With r²SCAN, we obtain for the B2FeNb2 (100) surface (P4/mbm, No. 127) a work function Φ of 4.33 eV. Calculations on the BaCo5P3 (001) surface (Cmcm, No. 63) with r²SCAN yield a work function Φ of 2.13 eV. With r²SCAN, we obtain for NZnZr2 (Cmcm, No. 63) a shear modulus of 93 GPa and a Young's modulus of elasticity of 232 GPa. With r²SCAN, we obtain for C6Ca3Fe2MgO18 (P-3, No. 147) a formation enthalpy of -2.06 eV per atom. With HSE, we obtain for HgMgSe2 (I-42d, No. 122) a theoretical bandgap of 1.69 eV. Calculations on O4PbZr (P2/c, No. 13) with r²SCAN yield a theoretical density of 7.64 g/cm³, an energy relative to competing phases of 35 meV/atom and a crystal binding energy relative to isolated atoms of 5.63 eV per atom. With r²SCAN, we obtain for Ba2BiSn2 (Cmmm, No. 65) a magnetic moment of 0.00 Bohr magnetons per atom. Calculations on GeHf3O8 (I-42m, No. 121) with r2SCANh yield a cell volume per atom of 10.7 Å^3/atom. With r²SCAN, we obtain for the AlBiMg14 (0001) surface (P-6m2, No. 187) a surface energy of 0.48 J/m^2. Calculations on NdTh (R-3m) with r²SCAN yield a cell volume per atom of 33.4 Å^3/atom. With r2SCAN+U, we obtain for CrCu6O8 (Fm-3m, No. 225) a shear modulus of 46 GPa and a Young's modulus of elasticity of 126 GPa. With r²SCAN, we obtain for the CuO2SeSr2 (001) surface (P4/mmm, No. 123) a surface energy of 0.72 J/m^2. Calculations on CoGaZn (Pmmm, No. 47) with r²SCAN yield a theoretical density of 7.31 g/cm³, an energy relative to competing phases of 0 meV/atom, a crystal binding energy relative to isolated atoms of 3.16 eV per atom and a DOS(EF) of 0.25 per eV per atom. With HSE06+D3, we obtain for SiSe (Cmc21) a bulk modulus calculated with the HSE06 hybrid functional of 33 GPa, a HSE06 shear modulus G of 24 GPa and a HSE06 Young's modulus of 59 GPa. With HSE, we obtain for Na2Sr(SO4)2 (R-3m) a theoretical smallest valence-to-conduction band separation at the same k-point of 7.40 eV. With r2SCAN+rVV10, we obtain for the (110) surface of Rb6Au2Se (Immm) a surface energy of 0.20 J/m^2. With r²SCAN, we obtain for Pm5Cu6 (Cmmm) a shear modulus of 13.6 GPa and a Young's modulus of elasticity of 38 GPa. With r²SCAN, we obtain for the Cu2O5V (110) surface (Pnnm, No. 58) a surface energy of 0.46 J/m^2. Calculations on CNTi6 (P-31c, No. 163) with r²SCAN yield a theoretical density of 4.61 g/cm³, an energy relative to competing phases of 58 meV/atom, a crystal binding energy relative to isolated atoms of 5.84 eV per atom and a DOS(EF) of 0.75 per eV per atom. Calculations on AsMnO3 (Pnma, No. 62) with r2SCAN+U yield a magnetic moment of 0.00 Bohr magnetons per atom. Calculations on C2O6SrTl2 (R-3m, No. 166) with r²SCAN yield a shear modulus of 11 GPa and a Young's modulus of elasticity of 30 GPa. Experimentally, SnTe (NaCl type, Fm-3m) has a band gap of 0.18 eV (300 K). Calculations on α-stannous telluride with HSE yield a theoretical bandgap of 0.34 eV. With GGA-PBEsol, we obtain for the CoCuGe2Mn (013) surface (Pmma, No. 51) a surface energy of 1.80 J/m^2. With G0W0 with spin-orbit coupling, we obtain for F2O6P2Zr (P-3m1, No. 164) a theoretical bandgap of 7.75 eV.